crystal; symmetry; system; theory; remark; result
Si–Si bond oxidation by H₂O₂ in the presence of HF in water (SiH₂(SiH₃)-SiH₃ cluster model of Si); -; microsolvated by 3 additional waters, 1 M etchant with its components preassociated, oxidation in a single step; PBE0-D3(BJ)/SMD//B3LYP-D4; this method missed its lab check; "Gibbs energy of activation at 25 °C taken as the largest increase from the reactants or any preceding minimum 114.5 kJ mol⁻¹; log10 of the pseudo-first-order Eyring rate constant per bond in s⁻¹ at 25 °C and 1 mol/L preassociated etchant -7.3"
gas-phase dissociative ionization e⁻ + HfMeF2 → HfF2⁺ + CH3 + 2 e⁻; -; -; B2GP-PLYP-D3(BJ)//ωB97X-D3(BJ); not checked against measurements; thermodynamic threshold (T = 0 K) 10.66 eV
aqueous conversion of [In(C3H4N2)2(H2O)4]³⁺ (octahedral, singlet, ligand bound by 2 ring N, protonated at ring N ×2) to [In(C3H4N2)2(H2O)5]³⁺ (pentagonal bipyramidal, singlet, ligand bound by 2 ring N, protonated at ring N ×2); -; "balanced by liquid water; ligand, in any protonation state: pyrazole"; PBE0-D3(BJ)/SMD//B3LYP-D4 with no outer waters; not checked against measurements; standard ΔG at 25 °C 19.2 kJ mol⁻¹
Ta in place of Al at the 180° domain wall on (10-10) in wurtzite AlN; -; the zigzag inversion boundary IDB*, charge +2, one defect per 93 Å² of wall, wall moving held flat; HSE06 on r²SCAN+rVV10 geometries; not checked against measurements; DW migration barrier, defect-free, same wall area 3.071 eV
cubic Al₂La; Fd3̄m, cubic; N in an interstitial position; r2SCAN; -; "relaxation volume in a 192-site supercell 11.2 Å³; d_min(defect–Al) 1.86 Å; Bader charge of the N defect atom -2.19 e"
cubic Al₃Zr; Pm3̄m, cubic; anti-site disordering, long-range order parameter S = 0.74, with 1 fully ordered and 0 fully disordered; PBEsol; -; "Fermi-level DOS per atom 0.44 states/(eV atom); total energy per atom referenced to the perfect lattice 0.119 eV per atom"
step in which adsorbed Ti(NH)F and adsorbed H react to give adsorbed Ti(NH) and adsorbed HF on N/Ti-terminated TiN(100); -; -; harmonic transition-state theory on rev-vdW-DF2; "this method missed its lab check on barriers; freeing the products takes more than this barrier; a reactant or product has no intact minimum"; "log10 of the forward rate constant in site⁻¹ s⁻¹ at 200 °C and unit coverages -11.3; log10 of the forward rate constant in site⁻¹ s⁻¹ at 300 °C and unit coverages -7.0; log10 of the forward rate constant in site⁻¹ s⁻¹ at 400 °C and unit coverages -3.9"
α-cristobalite SiO₂(101) surface with a single-silanol density of 4.9 nm⁻²; -; "reaction Si-O-H* + HfCl4 → Si-O-HfCl3* + HCl (next cycle's ligand exchange; following O-H* + SiCl4 → O-SiCl3* + HCl and then O-SiCl3* + H2O → O-SiCl2(OH)* + HCl and then O-SiCl2(OH)* + H2O → O-SiCl(OH)2* + HCl and then O-SiCl(OH)2* + H2O → O-Si(OH)3* + HCl; the grafted Si is bonded to one O of the surface), surface cell area 1.63 nm²"; rev-vdW-DF2//r²SCAN+rVV10; r2SCAN+rVV10 missed its lab check on barriers; "E_a from the adsorbed state 0.80 eV; ΔE_TS with reactants at infinite separation as reference -0.42 eV; reverse activation energy from the adsorbed products 0.28 eV; ΔE‡_overall, largest rise from any state to a subsequent one, desorption step included 0.80 eV"
tetragonal PbTiO3; P4mm; W on Ti's site; r²SCAN with HSE06 band edges; a further charge may be stable; "maximum stable charge state 2 e; lowest charge state that is stable 1 e"
monoclinic ZrO2; P21/c; Cl on O's site, charge +2, spin 1/2, on the O site with 3 Zr at a mean 2.09 Å, about C1 symmetry, nucleus: Zr with 6 O at 2.03 to 2.20 Å and 1 Cl at 2.48 Å, 4.2 Å from the atom with the most spin; DD-PBE0 on HSE06 geometries; "this charge is never the stable one; the isotropic part lacks core polarization"; b(⁹¹Zr) (axial hf coupling, A∥ = a + 2b) -0.14 MHz
SiHBr₃ on Si-terminated tetragonal WSi₂(112); -; -; RPBE//rev-vdW-DF2; the same calculation in rev-vdW-DF2 missed its lab check; "E_ads (negative if bound) 0.25 eV; formation energy referenced to gas-phase HBr, SiH₄ and H₂ -1.80 eV"
Mn-doped Σ7 (0001) twist grain boundary in hcp Ru; -; areal solute density 1/1.33 nm⁻²; PBEsol; only its sign in r2SCAN was checked against measurements; Rice-Wang embrittlement energy per solute atom, signed negative for embrittlers and positive for cohesion enhancers, solute at its lowest-energy site on either fracture surface -0.02 eV
amorphous In-Ga-Zn-O (In:Ga:Zn = 1:1:2); -; "In atom (bonded to 5 O; 3.32 Å from the defect) at an O vacancy (charge +2; the missing O was bonded to 1 In and 3 Zn; nearest metals Zn at 2.0 Å, Zn at 2.0 Å, Zn at 2.3 Å, In at 2.4 Å and In at 3.3 Å)"; LAK on r²SCAN geometries; "such values missed their lab check, which had only other elements; a learned potential made the glass; includes a lasting rearrangement of the glass; the sign means little, as η is near 1"; QCC C_Q for In-115 -179 MHz
gas-phase reaction Cu(allyl) → Cu + allyl; -; -; ωB97M(2)//PBE0-D3(BJ); not checked against measurements; BDE_298 186.8 kJ mol⁻¹
polar orthorhombic (Pca21) HfO2 with uncompensated vacancies on 4.69% of the O sites; -; stress-free, Hf32O61 cell, uniform polarization reversal with oxygen crossing the cation planes, through Pbcm; r2SCAN; "the same calculation in r2SCAN+rVV10 missed its lab check; real films switch at far lower fields"; "E_c (intrinsic, max. path slope, forward) 16.2 MV/cm; E_c,int from the path's maximum slope, backward direction 16.3 MV/cm"
C; Fd-3m; interstitial As, charge +1, 2 unpaired electrons, no free-carrier scattering; r²SCAN + T-matrix and Boltzmann transport; "this method missed its lab check on dopants that give free carriers; leaves out scattering by the defect's spin or reorientation"; "lattice thermal conductivity κ_L (300 K, 1e17 defects/cm³) 2300 W/m-K; k_L (300 K, defect conc. 1e18 cm⁻³) 2050 W/m-K; lattice heat conductivity for 1 × 10¹⁹ defects per cubic centimeter at 300 K 1220 W/m-K; κ_ph (T = 300 K, N_def = 1 × 10²⁰ cm⁻³) 378 W/m-K"